Relaxed structures from a DFT study of an Al vacancy near the interface of SiO2 on the polar faces of Al0.25Ga0.75N

They can include metastable forms and reference structures, such as a clean host or a free molecule. Learned potentials proposed many of the starting structures, and made any amorphous part.

A periodic cell (Al19Ga59H6N75O73Si33, charge +2, net moment 1 μB), relaxed in r2SCAN:
265
Lattice="11.4786 0 0 -0.4415 11.4701 0 0.8757 -0.6175 24.9292" pbc="T T T"
N 8.529 7.177 0.503
N 2.348 8.833 0.453
N 4.667 11.068 0.581
N 9.454 4.157 0.678
N 6.282 4.899 0.747
N 3.339 5.719 0.731
N 0.207 6.445 0.709
N 5.458 7.941 0.692
N 1.084 3.398 0.842
N 10.806 9.564 0.839
N 1.935 0.42 0.871
N 10.426 1.135 0.918
N 7.274 1.909 0.86
N 4.18 2.696 0.948
N 7.829 10.334 0.854
Ga 8.078 5.401 1.235
Ga 10.34 7.715 1.214
Ga 4.138 9.309 1.21
Ga 6.832 0.091 1.334
Ga 3.798 0.849 1.305
Ga 11.203 4.7 1.328
Ga 1.967 7.038 1.263
Ga 7.258 8.522 1.3
Al 1.106 10.067 1.268
Al 0.644 1.662 1.44
Ga 9.067 2.393 1.384
Ga 2.835 3.974 1.416
Al 5.066 6.181 1.372
Al 9.541 10.86 1.416
Ga 5.957 3.173 1.482
N 8.1 5.453 3.23
N 10.338 7.731 3.202
N 4.167 9.24 3.23
N 1.167 9.99 3.202
N 6.826 0.099 3.299
N 3.791 0.863 3.298
N 0.687 1.66 3.313
N 9.038 2.415 3.34
N 11.234 4.699 3.284
N 5.065 6.234 3.288
N 2.032 7.031 3.268
N 7.215 8.492 3.263
N 9.515 10.806 3.296
N 5.966 3.215 3.403
N 2.865 4.005 3.36
Ga 2.006 0.339 3.848
Ga 10.846 9.509 3.84
Ga 10.388 1.134 3.904
Ga 7.273 1.886 3.933
Ga 4.181 2.668 3.927
Ga 1.091 3.447 3.934
Ga 9.457 4.22 3.904
Al 6.388 4.984 3.886
Al 3.316 5.758 3.886
Ga 0.224 6.493 3.853
Ga 8.584 7.225 3.856
Al 5.477 8.008 3.859
Al 2.453 8.778 3.89
Ga 7.73 10.291 3.869
Ga 4.633 11.021 3.924
N 2.001 0.358 5.804
N 6.413 4.982 5.791
N 3.292 5.768 5.805
N 0.259 6.464 5.846
N 8.61 7.246 5.819
N 5.477 8.049 5.811
N 2.494 8.761 5.848
N 10.845 9.52 5.801
N 7.705 10.331 5.831
N 10.394 1.127 5.854
N 7.27 1.862 5.879
N 4.184 2.68 5.892
N 1.065 3.461 5.887
N 9.52 4.233 5.868
N 4.671 11.01 5.925
Al 6.86 0.108 6.427
Ga 3.755 0.861 6.431
Ga 0.689 1.634 6.445
Ga 9.059 2.417 6.42
Ga 5.983 3.201 6.444
Ga 2.844 3.979 6.439
Al 11.256 4.72 6.44
Ga 5.086 6.25 6.416
Al 1.991 7.005 6.391
Ga 10.382 7.751 6.437
Ga 7.266 8.524 6.396
Ga 1.121 10.054 6.426
Ga 9.507 10.794 6.414
Ga 8.16 5.478 6.491
Al 4.225 9.263 6.571
N 6.888 0.15 8.326
N 1.993 6.991 8.312
N 7.504 8.564 8.319
N 3.712 0.954 8.393
N 0.733 1.597 8.412
N 9.072 2.414 8.351
N 5.959 3.232 8.425
N 2.862 3.954 8.443
N 11.268 4.693 8.353
N 5.092 5.985 8.376
N 10.383 7.771 8.404
N 1.103 10.139 8.397
N 9.527 10.797 8.368
N 8.13 5.453 8.473
N 4.198 9.328 8.547
Ga 10.396 1.131 8.934
Al 4.207 2.699 8.875
Ga 2.355 8.796 8.891
Ga 4.666 11.198 8.89
Ga 7.324 1.926 8.993
Ga 1.062 3.387 9.006
Ga 9.51 4.173 9.011
Ga 3.305 5.757 8.982
Ga 0.212 6.478 8.974
Ga 7.753 10.343 8.99
Al 2.028 0.382 9.058
Al 6.459 4.918 9.136
Ga 8.64 7.221 9.114
Ga 10.85 9.55 9.055
Al 4.319 9.22 10.582
N 4.193 2.697 10.744
N 10.401 1.151 10.839
N 7.36 1.914 10.948
N 9.539 4.106 10.931
N 0.303 6.501 10.912
N 2.533 8.717 10.862
N 7.815 10.293 10.919
N 4.695 11.048 10.878
N 2.084 0.384 11.025
N 8.661 7.236 11.05
N 10.948 9.569 11.038
N 1.075 3.299 11.067
N 6.407 4.908 11.112
N 3.307 5.741 11.089
Ga 2.841 3.891 11.23
Al 1.999 7.035 11.298
N 5.569 7.998 11.335
Ga 9.586 10.846 11.426
Ga 6.905 0.103 11.511
Ga 3.905 0.923 11.478
Al 0.619 1.477 11.626
Al 9.117 2.363 11.563
Ga 5.933 3.034 11.557
Ga 11.275 4.706 11.566
Ga 8.277 5.409 11.644
Ga 7.431 8.561 11.743
Ga 1.286 10.034 11.709
Ga 5.097 6.168 11.761
Ga 10.459 7.771 11.761
O 5.072 2.017 12.991
O 11.633 0.774 13.167
O 9.338 2.071 13.248
O 6.943 -0.007 13.281
O 11.356 5.129 13.312
H 10.546 7.859 13.282
O 8.639 5.213 13.388
O 1.748 9.634 13.419
O 7.469 8.936 13.515
O 5.034 5.941 13.758
Si 10.254 0.992 14.031
H 5.643 5.218 14.036
O 8.976 11.02 14.045
Si 7.393 10.436 14.132
Si 10.028 5.222 14.218
O 3.398 7.799 14.416
Si 5.08 2.355 14.598
Si 2.716 9.303 14.648
O 6.216 3.572 14.743
O 3.976 10.331 14.685
O 3.575 2.902 14.902
Si 4.007 6.47 15.073
O 10.058 3.989 15.244
O 2.838 5.357 15.165
O 10.017 6.546 15.173
O 10.666 1.469 15.514
O 6.565 10.431 15.541
O 5.434 1.126 15.553
O 1.063 3.343 15.733
Si 5.037 10.972 15.75
Si 2.586 3.853 15.784
O 7.637 5.633 15.86
Si 10.986 2.969 16.052
Si 7.033 4.12 16.084
O 1.947 9.264 16.054
Si 8.863 6.685 16.283
O 4.894 6.615 16.421
O 8.555 8.276 16.482
O 10.898 9.58 16.625
O 8.025 3.01 16.68
O 5.842 4.31 17.162
O 4.502 10.572 17.214
O 3.039 3.872 17.302
Si 0.891 9.284 17.271
Si 9.43 9.389 17.301
O 8.587 10.761 17.506
O 10.493 3.045 17.601
O 9.358 6.165 17.732
Si 5.492 5.776 17.753
O 0.924 7.835 18.018
Si 8.923 2.941 18.057
O 1.312 10.461 18.32
O 6.832 6.312 18.516
Si 8.335 -0.022 18.83
O 8.662 1.554 18.809
Si 3.058 4.566 18.757
O 4.31 5.607 18.819
O 9.787 8.911 18.812
Si 4.75 10.947 18.777
O 6.763 -0.251 18.889
Si 8.34 5.769 18.933
O 8.424 4.148 19.028
O 1.726 5.448 18.976
O 4.411 0.868 19.081
Si 1.302 6.971 19.344
O 3.266 3.336 19.75
O 4.289 9.695 19.713
Si 1.567 -0.455 19.847
O 2.566 7.687 20.047
O 2.055 1.069 20.074
Si 3.523 1.782 20.093
Si 9.816 9.828 20.161
O 8.497 10.749 20.165
O 11.051 10.863 20.238
O 8.841 6.443 20.3
O 11.515 6.822 20.348
Si 3.186 9.029 20.707
O 1.992 10.111 20.865
Si 10.109 7.1 21.074
O 9.902 8.693 21.291
O 4.352 1.888 21.473
O 5.83 -0.252 22.042
O 3.661 8.633 22.215
Si 5.283 1.161 22.559
O 10.084 6.45 22.58
O 5.383 4.185 23.235
O 6.16 8.641 23.157
O 6.482 1.938 23.34
O 11.515 4.286 23.27
O 1.582 7.316 23.26
O 10.246 1.91 23.379
O 8.817 4.098 23.391
O 2.789 4.692 23.355
O 7.411 6.245 23.412
O 1.602 0.869 23.495
Si 2.747 8.367 23.548
Ga 6.057 10.386 23.49
O 8.244 -0.56 23.568
O 4.7 6.612 23.55
O 8.735 8.325 23.607
O 10.379 10.334 23.619
O 4.186 0.648 23.721
Ga 7.055 3.713 23.71
Ga 1.229 5.572 23.673
Si 8.963 6.739 23.703
O 2.069 9.855 23.696
Si 10.253 3.458 23.785
Si 6.171 7.243 23.84
Ga 11.332 0.582 23.856
Si 4.239 5.073 23.852
Si 2.776 -0.058 24.033
Si 8.902 9.857 24.005
H 1.991 2.776 24.745
H 11.633 9.037 24.746
H 8.114 1.261 24.763
H 5.143 2.113 24.861

A periodic cell (Al19Ga59H6N75O73Si33, charge +1, net moment 2 μB), relaxed in r2SCAN:
265
Lattice="11.4786 0 0 -0.4415 11.4701 0 0.8757 -0.6175 24.9292" pbc="T T T"
N 2.289 8.833 0.424
N 8.49 7.165 0.487
N 4.619 11.06 0.559
N 9.405 4.146 0.673
N 6.238 4.885 0.731
N 3.287 5.71 0.702
N 0.152 6.438 0.683
N 5.418 7.926 0.673
N 1.872 0.412 0.848
N 7.227 1.904 0.848
N 1.028 3.389 0.835
N 10.75 9.555 0.829
N 7.785 10.316 0.843
N 10.375 1.129 0.917
N 4.128 2.695 0.928
Ga 8.029 5.39 1.222
Ga 1.912 7.027 1.234
Ga 10.294 7.706 1.206
Ga 4.08 9.301 1.172
Ga 6.787 0.086 1.305
Ga 3.736 0.847 1.273
Ga 11.153 4.695 1.323
Al 5.012 6.161 1.342
Ga 7.216 8.508 1.278
Al 1.045 10.066 1.254
Al 0.594 1.653 1.444
Ga 9.015 2.385 1.389
Ga 2.78 3.968 1.403
Al 9.492 10.854 1.413
Ga 5.904 3.16 1.475
N 8.039 5.44 3.224
N 1.964 7.016 3.226
N 10.279 7.725 3.2
N 4.087 9.242 3.176
N 1.088 9.993 3.177
N 6.773 0.103 3.268
N 3.717 0.864 3.254
N 0.628 1.648 3.313
N 8.976 2.405 3.341
N 2.804 3.996 3.341
N 11.171 4.693 3.278
N 4.999 6.213 3.252
N 7.157 8.487 3.265
N 9.454 10.802 3.297
N 5.906 3.203 3.393
Ga 8.535 7.2 3.83
Al 5.379 7.997 3.774
Al 2.364 8.769 3.847
Ga 7.667 10.314 3.838
Ga 1.952 0.329 3.868
Ga 10.333 1.133 3.918
Ga 7.209 1.882 3.95
Ga 4.116 2.653 3.928
Ga 1.034 3.437 3.936
Ga 9.4 4.204 3.912
Al 6.322 4.968 3.88
Al 3.243 5.748 3.865
Ga 0.168 6.484 3.86
Ga 10.788 9.506 3.853
Ga 4.565 11.039 3.876
N 5.366 8.041 5.709
N 1.942 0.343 5.82
N 6.338 4.976 5.787
N 3.218 5.768 5.777
N 0.179 6.465 5.849
N 8.522 7.239 5.842
N 2.379 8.747 5.756
N 10.768 9.515 5.812
N 4.606 11.042 5.826
N 10.323 1.116 5.86
N 7.197 1.848 5.895
N 4.116 2.663 5.874
N 1.002 3.455 5.874
N 9.448 4.22 5.871
N 7.622 10.326 5.862
Ga 7.146 8.513 6.082
Ga 2.789 3.972 6.449
Al 11.194 4.707 6.449
Ga 4.997 6.246 6.356
Al 1.929 7.015 6.404
Al 4.095 9.311 6.435
Ga 9.447 10.788 6.437
Al 6.741 0.103 6.462
Ga 3.704 0.847 6.49
Ga 0.63 1.629 6.466
Ga 8.987 2.398 6.451
Ga 5.894 3.19 6.476
Ga 8.082 5.447 6.508
Ga 10.31 7.756 6.461
Ga 1.064 10.034 6.474
N 4.035 9.406 8.238
N 11.209 4.688 8.338
N 1.949 6.999 8.308
N 6.745 0.132 8.366
N 3.671 0.943 8.441
N 0.67 1.607 8.414
N 8.989 2.371 8.379
N 5.878 3.249 8.441
N 2.857 3.989 8.388
N 5.191 6.245 8.411
N 10.248 7.779 8.424
N 1.021 10.105 8.438
N 9.443 10.774 8.38
N 8.075 5.402 8.472
N 5.876 7.328 8.742
Ga 2.433 8.806 8.944
Ga 10.36 1.134 8.998
Ga 7.201 1.95 9.045
Al 4.122 2.705 8.959
Ga 1.074 3.422 9.041
Ga 9.478 4.122 9.034
Ga 0.173 6.477 8.957
Ga 4.526 11.006 9.043
Al 1.968 0.374 9.052
Ga 3.267 5.756 9.071
Ga 10.782 9.551 9.135
Ga 7.723 10.631 9.122
Al 6.392 4.902 9.208
Ga 8.694 7.021 9.254
N 4.092 2.753 10.796
N 10.302 1.111 10.9
N 9.446 4.114 10.941
N 0.171 6.514 10.879
N 2.377 8.714 10.882
N 7.678 10.279 10.933
N 1.985 0.403 11.002
N 7.257 1.921 10.987
N 1.007 3.334 10.976
N 3.23 5.756 11.024
N 4.52 11.034 11.036
N 6.321 4.946 11.135
N 8.531 7.251 11.1
N 10.828 9.591 11.124
Al 1.899 6.991 11.237
Ga 3.794 1.014 11.5
Ga 11.217 4.69 11.542
Ga 6.746 0.123 11.562
Al 0.567 1.565 11.569
Al 9.027 2.375 11.577
Ga 5.814 3.096 11.629
Ga 1.208 10.066 11.629
Ga 9.437 10.828 11.643
Ga 2.765 3.925 11.672
Ga 8.155 5.387 11.727
N 5.318 8.11 11.714
Ga 10.353 7.766 11.803
Ga 7.14 8.526 11.784
Al 3.965 9.33 11.751
Ga 4.982 6.27 11.946
O 5.095 1.985 13.047
O 11.749 1.052 13.206
H 2.766 3.831 13.191
O 2.61 9.786 13.151
O 7 -0.08 13.307
O 9.327 2.189 13.268
O 11.41 5.156 13.277
H 10.575 7.835 13.311
O 8.724 5.257 13.415
O 7.777 8.959 13.462
O 4.906 5.798 13.725
O 9.146 11.104 13.727
Si 10.331 1.156 13.982
Si 7.574 10.421 14.073
Si 10.118 5.245 14.228
O 3.293 7.678 14.568
Si 5.224 2.29 14.662
Si 3.006 9.261 14.693
O 6.433 3.393 14.78
O 4.404 10.028 14.901
Si 4.093 6.318 15.014
O 3.759 2.774 15.146
O 10.116 6.563 15.202
O 10.196 4.015 15.261
O 2.901 5.262 15.372
O 10.619 1.473 15.533
O 5.605 1.007 15.555
O 6.939 10.474 15.571
O 1.169 3.195 15.744
Si 5.379 10.907 15.849
Si 2.69 3.74 15.883
O 7.763 5.599 15.898
O 1.913 9.507 15.856
Si 11.08 2.956 16.072
Si 7.137 4.084 16.079
Si 8.956 6.673 16.311
O 5.01 6.599 16.366
O 8.642 8.269 16.543
O 10.93 9.65 16.655
O 8.149 3.027 16.77
O 5.919 4.284 17.135
Si 0.972 9.376 17.185
O 4.887 10.567 17.342
O 3.007 3.715 17.447
Si 9.484 9.395 17.369
O 10.625 3.067 17.631
O 8.629 10.75 17.646
Si 5.576 5.771 17.68
O 9.465 6.173 17.767
O 1.064 7.915 17.924
Si 9.064 2.973 18.118
O 1.434 10.52 18.258
O 6.911 6.285 18.5
Si 3.133 4.592 18.779
O 4.387 5.622 18.754
Si 5.368 -0.456 18.897
O 8.872 1.59 18.908
Si 8.418 5.784 18.945
O 9.891 8.91 18.867
Si 8.472 0.036 18.977
O 1.823 5.523 18.972
O 4.486 0.896 19.111
O 8.566 4.172 19.106
O 6.897 -0.078 19.168
Si 1.38 7.047 19.281
Si 1.682 -0.375 19.777
O 4.44 9.728 19.779
O 3.386 3.439 19.869
O 2.099 1.174 19.972
O 2.601 7.801 20.026
Si 3.581 1.852 20.083
Si 9.957 9.841 20.204
O 11.187 10.879 20.207
O 8.891 6.511 20.306
O 11.576 6.869 20.279
O 8.651 10.772 20.287
Si 3.266 9.104 20.711
O 2.143 10.263 20.829
Si 10.19 7.124 21.059
O 10.058 8.715 21.342
O 4.34 1.877 21.507
O 5.808 -0.265 22.055
O 3.648 8.665 22.24
Si 5.26 1.142 22.579
O 10.118 6.448 22.569
O 6.162 8.623 23.138
O 5.347 4.162 23.224
O 1.545 7.308 23.224
O 11.489 4.251 23.269
O 2.75 4.697 23.325
O 6.456 1.918 23.365
O 10.186 1.897 23.376
O 8.785 4.1 23.378
O 7.403 6.237 23.387
O 1.555 0.883 23.478
O 4.688 6.593 23.522
Si 2.686 8.379 23.528
Ga 6.024 10.361 23.492
O 8.21 -0.572 23.572
Ga 1.183 5.565 23.647
O 8.734 8.314 23.577
O 10.348 10.337 23.624
O 4.146 0.619 23.724
Ga 7.022 3.701 23.7
Si 8.96 6.726 23.667
O 1.981 9.856 23.667
Si 10.212 3.445 23.779
Si 4.202 5.063 23.823
Si 6.155 7.223 23.815
Ga 11.29 0.586 23.856
Si 2.716 -0.062 24.012
Si 8.873 9.845 23.991
H 1.928 2.76 24.738
H 11.568 9.031 24.736
H 8.07 1.267 24.75
H 5.099 2.127 24.844

A periodic cell (Al19Ga59H6N75O73Si33, charge -2, net moment 1 μB), relaxed in r2SCAN:
265
Lattice="11.4786 0 0 -0.4415 11.4701 0 0.8757 -0.6175 24.9292" pbc="T T T"
N 2.344 8.818 0.444
N 8.517 7.162 0.507
N 4.653 11.036 0.587
N 9.448 4.134 0.658
N 6.27 4.879 0.75
N 3.343 5.691 0.72
N 0.195 6.424 0.684
N 5.447 7.919 0.703
N 1.918 0.406 0.84
N 7.268 1.886 0.841
N 1.073 3.373 0.824
N 10.792 9.547 0.815
N 10.416 1.114 0.903
N 4.171 2.666 0.921
N 7.82 10.307 0.853
Ga 8.072 5.378 1.247
Ga 10.339 7.699 1.23
Ga 3.781 0.823 1.328
Ga 11.198 4.68 1.335
Ga 1.959 7.012 1.266
Ga 4.134 9.282 1.287
Al 1.092 10.052 1.269
Ga 6.82 0.072 1.358
Al 0.635 1.639 1.449
Ga 9.055 2.371 1.397
Ga 2.829 3.942 1.417
Al 5.059 6.169 1.414
Ga 7.234 8.5 1.359
Al 9.532 10.836 1.43
Ga 5.943 3.139 1.485
N 8.096 5.423 3.217
N 2.022 6.987 3.214
N 10.342 7.71 3.192
N 1.147 9.98 3.161
N 6.819 0.074 3.28
N 3.77 0.836 3.27
N 0.674 1.633 3.304
N 9.028 2.389 3.331
N 2.856 3.971 3.337
N 11.224 4.674 3.268
N 5.062 6.216 3.318
N 7.192 8.466 3.308
N 4.158 9.205 3.268
N 9.51 10.786 3.289
N 5.954 3.175 3.385
Ga 2.002 0.307 3.872
Ga 10.381 1.111 3.929
Ga 1.083 3.418 3.943
Ga 9.454 4.189 3.92
Al 6.384 4.939 3.893
Al 3.295 5.729 3.885
Ga 0.233 6.468 3.88
Ga 8.59 7.196 3.862
Al 2.414 8.744 3.921
Ga 10.852 9.494 3.871
Ga 7.72 10.286 3.89
Ga 7.259 1.848 3.962
Ga 4.168 2.625 3.953
Al 5.446 7.999 4.046
Ga 4.614 10.999 4.01
N 2.235 8.651 5.723
N 1.991 0.334 5.807
N 6.438 4.875 5.769
N 3.261 5.723 5.771
N 0.246 6.387 5.842
N 8.676 7.187 5.795
N 10.807 9.519 5.81
N 7.714 10.332 5.828
N 10.392 1.114 5.861
N 7.303 1.843 5.887
N 4.156 2.672 5.884
N 1.047 3.423 5.871
N 9.518 4.199 5.861
N 4.715 11.193 5.864
N 5.596 7.899 5.979
Al 6.826 0.09 6.445
Ga 9.057 2.399 6.446
Ga 5.066 6.077 6.372
Al 1.986 6.995 6.394
Ga 10.428 7.724 6.435
Ga 7.401 8.507 6.357
Ga 1.16 9.996 6.419
Ga 9.503 10.786 6.441
Ga 3.77 0.811 6.452
Ga 0.696 1.601 6.467
Ga 5.964 3.125 6.471
Ga 2.823 3.95 6.454
Al 11.246 4.673 6.458
Ga 8.154 5.442 6.493
Al 5.439 8.067 8.014
N 6.867 0.129 8.349
N 2.001 6.965 8.318
N 7.255 8.501 8.321
N 3.714 0.901 8.421
N 0.724 1.576 8.416
N 9.048 2.402 8.368
N 5.927 3.225 8.434
N 2.862 3.934 8.397
N 11.251 4.662 8.35
N 5.111 6.215 8.365
N 10.358 7.753 8.39
N 1.146 10.1 8.404
N 9.51 10.774 8.391
N 8.095 5.446 8.454
Ga 10.383 1.124 8.941
Al 4.168 2.682 8.92
Ga 0.206 6.46 8.949
Ga 2.419 8.759 8.908
N 4.304 9.201 8.906
Ga 4.655 11.117 8.927
Ga 7.282 1.92 9.014
Ga 9.481 4.175 9.02
Ga 3.355 5.715 9.01
Ga 10.873 9.522 9.031
Ga 7.705 10.264 8.955
Al 2.021 0.356 9.069
Ga 1.097 3.384 9.052
Al 6.361 4.979 9.093
Ga 8.562 7.256 9.058
N 4.134 2.721 10.761
Al 4.253 9.243 10.842
N 10.363 1.143 10.852
N 9.498 4.105 10.938
N 0.264 6.487 10.882
N 2.452 8.716 10.944
N 7.756 10.274 10.898
N 2.038 0.379 11.029
N 7.323 1.919 10.97
N 1.045 3.297 11.011
N 3.293 5.735 11.008
N 8.625 7.239 11.007
N 10.916 9.561 11.023
N 4.644 11.08 10.964
N 6.364 4.927 11.08
Al 1.982 6.988 11.24
Ga 9.533 10.82 11.311
Ga 6.867 0.112 11.527
Ga 3.858 0.974 11.484
Ga 5.869 3.065 11.545
Ga 11.267 4.681 11.529
N 5.527 8.011 11.494
Al 0.598 1.513 11.609
Al 9.076 2.365 11.57
Ga 2.815 3.892 11.63
Ga 8.214 5.411 11.62
Ga 10.425 7.746 11.706
Ga 7.397 8.541 11.747
Ga 1.24 10.039 11.735
Ga 5.03 6.145 11.871
O 5.066 1.994 13.02
O 11.648 0.881 13.195
H 2.853 3.86 13.156
H 10.539 7.847 13.228
O 6.999 -0.044 13.297
O 9.309 2.086 13.263
O 11.375 5.14 13.282
O 8.67 5.279 13.365
O 7.619 8.936 13.512
O 1.736 9.774 13.481
O 4.956 6.005 13.702
Si 10.261 1.037 14.038
Si 7.472 10.418 14.138
Si 10.055 5.268 14.18
O 9.019 11.057 14.151
O 3.237 7.788 14.498
Si 5.152 2.317 14.618
O 6.34 3.449 14.738
Si 2.698 9.319 14.671
O 4.031 10.261 14.712
Si 4.056 6.458 14.961
O 3.691 2.822 15.12
O 10.093 4.053 15.242
O 10.055 6.587 15.166
O 2.907 5.341 15.287
O 10.657 1.525 15.534
O 6.625 10.356 15.545
O 5.524 1.057 15.551
O 1.106 3.344 15.715
Si 5.107 10.918 15.737
Si 2.647 3.835 15.824
O 7.678 5.657 15.855
Si 11.026 3.023 16.031
Si 7.048 4.144 16.022
O 1.953 9.397 16.104
Si 8.892 6.705 16.262
O 4.931 6.698 16.361
O 8.583 8.299 16.504
O 8.054 3.082 16.711
O 10.9 9.642 16.659
O 5.833 4.354 17.084
O 4.592 10.55 17.233
Si 0.896 9.343 17.295
Si 9.431 9.427 17.316
O 2.944 3.818 17.396
O 8.571 10.788 17.534
O 10.539 3.118 17.597
Si 5.494 5.834 17.648
O 9.381 6.201 17.729
O 0.926 7.881 18.03
Si 8.971 3.006 18.051
O 1.301 10.5 18.379
O 6.834 6.328 18.476
O 4.322 5.655 18.744
Si 8.356 0.046 18.849
O 8.73 1.609 18.811
Si 3.08 4.608 18.775
O 9.805 8.973 18.836
Si 4.779 10.99 18.774
Si 8.339 5.808 18.907
O 6.778 -0.141 18.953
O 4.388 0.894 19.043
O 8.47 4.193 19.056
O 1.761 5.504 19.058
Si 1.306 7.027 19.363
O 4.326 9.746 19.735
O 3.34 3.41 19.817
Si 1.587 -0.388 19.89
O 2.058 1.151 20.072
Si 3.548 1.832 20.08
O 2.546 7.786 20.064
Si 9.833 9.877 20.19
O 8.527 10.816 20.184
O 8.821 6.505 20.278
O 11.081 10.897 20.315
O 11.502 6.873 20.352
Si 3.215 9.098 20.734
O 2.062 10.224 20.906
Si 10.088 7.132 21.074
O 9.894 8.726 21.305
O 4.403 1.862 21.445
O 5.839 -0.292 22.068
O 3.68 8.651 22.228
Si 5.294 1.128 22.558
O 10.056 6.451 22.566
O 5.382 4.169 23.216
O 11.496 4.29 23.241
O 1.614 7.289 23.226
O 6.168 8.613 23.156
O 6.484 1.92 23.329
O 10.266 1.904 23.338
O 2.793 4.671 23.343
O 1.585 0.835 23.449
O 8.805 4.065 23.37
O 7.406 6.23 23.423
O 4.698 6.592 23.543
Ga 6.036 10.349 23.541
O 8.731 8.315 23.594
Si 2.759 8.353 23.56
O 10.354 10.327 23.597
O 7.785 10.885 23.565
O 4.162 0.637 23.686
Ga 7.045 3.7 23.734
Ga 1.231 5.553 23.676
Si 8.953 6.734 23.717
O 2.055 9.833 23.675
Si 10.248 3.445 23.775
Ga 11.322 0.567 23.864
Si 4.242 5.051 23.857
Si 6.164 7.225 23.864
Si 2.759 -0.077 24.017
Si 8.888 9.841 24.016
H 8.108 1.232 24.746
H 1.98 2.749 24.729
H 11.612 9.017 24.724
H 5.132 2.079 24.837
